Calculated properties

alpha-quartz SiO2 in P3221, interstitial Ar by DFT (r2SCAN) → QTAIM charge of the Ar atom with the defect in the 0 charge state -0.02 e
beta-Si3N4, argon in an interstitial position by DFT (r2SCAN) → QTAIM charge of the Ar atom with the defect in the 0 charge state -0.07 e
LiNbO3-type LiTaO3, argon in an interstitial position by DFT (r2SCAN) (remark: the guest may have taken a host atom's site) → QTAIM charge of the Ar atom with the defect in the +4 charge state 0.00 e, QTAIM charge of the Ar atom with the defect in the +3 charge state -0.02 e, QTAIM charge of the Ar atom with the defect in the +2 charge state -0.02 e, QTAIM charge of the Ar atom with the defect in the 0 charge state -0.05 e
InAs, argon in an interstitial position by r2SCAN+rVV10 → QTAIM charge of the Ar atom with the defect in the 0 charge state -0.14 e
cuprite (Cu2O), argon in an interstitial position by DFT (r2SCAN) → QTAIM charge of the Ar atom with the defect in the 0 charge state -0.06 e
GaN, argon in an interstitial position by DFT (r2SCAN) → QTAIM charge of the Ar atom with the defect in the +2 charge state -0.07 e, QTAIM charge of the Ar atom with the defect in the +1 charge state -0.05 e, QTAIM charge of the Ar atom with the defect in the 0 charge state -0.09 e
anatase TiO2 in I4_1/amd, argon in an interstitial position by DFT (r2SCAN) (remark: the guest may have taken a host atom's site) → QTAIM charge of the Ar atom with the defect in the +2 charge state -0.01 e
α-GeTe in R3m, interstitial Ar by r2SCAN+rVV10 (remark: the guest may have taken a host atom's site) → QTAIM charge of the Ar atom with the defect in the 0 charge state -0.09 e, QTAIM charge of the Ar atom with the defect in the -2 charge state -0.10 e